Computed values

1. film of cubic InSb(110) on cubic RuGe(110): r²SCAN+rVV10 with HSE06 band edges valence band offset Ev(film) − Ev(substrate) -0.178 eV, conduction band offset Ec(film) − Ec(substrate) -0.639 eV
2. face-centered cubic Al(110)/monoclinic YNbO4(010) interface, coincidence cell 2: r²SCAN+rVV10 (remark: this method failed a lab check: work of separation) separation work 0.710 J m⁻²
3. I41/amd HfSiO4(101) on P63/mmc BN(0001): r²SCAN+rVV10 with HSE06 band edges valence band offset Ev(film) − Ev(substrate) 0.0629 eV, conduction band offset Ec(film) − Ec(substrate) 1.84 eV
4. InP(001) with a Sc overlayer: DFT-r2SCAN interfacial energy σ -3.01 J m⁻²
5. cubic SrTl(111)/trigonal Er2O2Se(0001) interface: r²SCAN+rVV10 shortest nearest-neighbor distance across the interface 2.49 Å, interfacial dipole 0.799 eV
6. tetragonal BaNb4O6(001)/rhombohedral CaPdF6(11-20) interface: r²SCAN+rVV10 with HSE06 band edges (remark: this method failed a lab check: a barrier's change between two metals on one substrate) n-SBH 0.655 eV, p-SBH 3.78 eV
7. rhombohedral Sb(0001)/D0a Cu3Al(001) interface: r²SCAN+rVV10 separation work 1.10 J m⁻², shortest nearest-neighbor distance across the interface 2.59 Å, contact potential difference (CPD) -0.553 eV
8. Ba0.5Ca0.5Zr0.75Sn0.25O3/SrHf0.25Ti0.75O3 heterojunction (substrate: LaScO3(001)): a dielectric-dependent hybrid with spin–orbit coupling valence band offset Ev(first layer) − Ev(second layer) -0.688 eV, theoretical energy gap of the first layer 6.14 eV, theoretical energy gap of the second layer 3.68 eV